Calculated properties

At the GFN1-xTB (tight binding) level, PbPt7 [Fm-3m] shows a speed of sound (longitudinal, polycrystalline) of 3.174 km s⁻¹, a shear sound speed (polycrystalline) of 0.678 km s⁻¹ and a Debye temperature from elastic constants of 88.47 K.
At the r2SCAN level, Co5Ge3 [Cmmm] (remark: doubtful: it includes the strain energy of another functional's geometry) shows a formation energy of 0.00 eV atom⁻¹.
At the GW (G0W0 from HSE06) level, CdBaAsF [P4/nmm] shows a theoretical bandgap of 1.95 eV.
At the MACE-MPA-0 (machine-learned potential) level, ZnHg2PbTe4 [R3m] (remark: without LO-TO splitting) shows an ω_max(Γ) of 153 cm⁻¹.
According to MS-B86bl, Zr6CBi [R-3] has a volume of 21.4 Å³ per atom.
According to r2SCAN+D3(BJ), NbHf2Te6 [P-31m] (P-31m configuration, 67% heteroatomic pairs) has an a-axis length of 6.681 Å, a c-axis length of 6.758 Å, a theoretical density of 7.726 g/cm^3 and a mean nearest-neighbour distance of 2.834 Å.
At the HISS level, ZnBeSeTe [Ima2] (remark: doubtful: it includes the strain energy of another functional's geometry) shows a relative energy vs. Pmm2 ordering of 2.756 meV atom⁻¹.
According to PBEsol, CoPtAl2 [P21] (-1.5% uniaxial strain along [100]) has a density of electronic states g(E) within roughly 0.2 eV on either side of the Fermi level of 0.664 states/eV per atom, a DOS spin polarization near E_F of -18.27 %, a largest atomic spin magnetic moment of 0.512 Bohr magnetons, an E_strained − E_unstrained of 1.938 meV atom⁻¹ and an applied uniaxial stress (σ > 0 for tension) of -3.092 GPa.
At the r2SCAN level, La2LuScO6 [P-6m2] shows a reciprocal of the direction-averaged inverse hole effective mass of 1.677 m₀.
At the PBEsol level, Cu2LaAsP [Cmmm] shows a formation energy of -0.74 eV atom⁻¹.
At the PBEsol level, SnY4La4Ge3C2 [Amm2] shows a formation energy of -0.73 eV atom⁻¹.
According to SevenNet-0 (machine-learned potential), Ni3FeTi4 [P4/mmm] has a bulk modulus of 182 GPa.
At the SOGGA level, In5FeY3 [P-62m] (remark: not the ground state) shows a theoretical bandgap of 0.00 eV.
According to r2SCAN, ordered Sr0.75Ca0.25Ag2 [C2] has a volume of 24.9 Å³ per atom.
At the EAM (force field) level, TaMo8 [I4/mmm] (at 1.5 GPa) shows a volume of 15.7 Å³ per atom.
According to HSE06, Pd2TiZrSi2 [R3m] has a bulk modulus of 157 GPa.
At the AM05 level, CrRbSe2 [R-3m] (all spins aligned parallel) shows a net spin moment of 0.75 μ_B/atom.
At the PBEsol level, cubic perovskite TiBaO3 ((001) plane strained biaxially by -2.4%, remaining dimensions unchanged) shows an E_strained − E_unstrained of 21.53 meV atom⁻¹ and a ⟨σ_∥⟩ (tension positive) of -11.96 GPa.
At the SevenNet-l3i5 (machine-learned potential) level, AlCo3Mo2 [Cmmm] (at p = 6 GPa) shows a volume of 12.4 Å³ per atom.
According to PBEsol, Au3Co3Fe [R3m] has a volume of 13.8 Å³ per atom.
According to HSE12s, AlAgY [P-6m2] has a theoretical bandgap of 0.00 eV.
According to PET-OMat-S (machine-learned potential), W2Ti2C3 [R-3m] has a volume of 11.6 Å³ per atom.
At the LDA level, Ga2CuRu4Mn [P4/mmm] shows a formation energy of -0.05 eV atom⁻¹.
According to r2SCAN, Mg6Ba2Si2Ge [Cm] has a density of electronic states g(E) within roughly 0.4 eV on either side of the Fermi level of 0.359 states/eV per atom and a relative energy vs. Amm2 ordering of 0.011 meV atom⁻¹.